Simulation summary

Formula & Symmetry & Method & Result \\
\hline
InGeSe3 & P-31m & GW (G0W0 from r2SCAN) & theoretical band gap 1.59 eV \\
KBaNpS4 & I4mm & r2SCAN+rVV10 & electron effective mass for density of states calculations 8.5 m0; 300 K effective density of conduction-band states NC 6.2e+20 cm⁻³; energy difference from the first conduction band to the next with the same spin 0.05 eV; effective hole mass 4.1 m0; density-of-states mass md* for holes 5.2 m0; effective density of states at the valence band edge at 300 K 3e+20 cm⁻³ \\